Simulation summary

[r2SCAN ΔSCF] amorphous HfO2 capacitor with W(110) electrodes and 6.2 excess O atoms per nm², added O atom (bonded to 3 W at 2.03 to 2.08 Å; 1.3 Å outside the electrode's outer plane) at interstitial O (1.3 Å outside the electrode's outer plane) in a stack (remark: atoms' shifts narrowly missed their lab check; one small model of the interface; the stack has a lower, rebuilt form; includes a wider rearrangement of the stack; the oxide's binding energies are probably too high): core-level O 1s binding energy (from the Fermi level, calibrated to one measured line) = 530.60 eV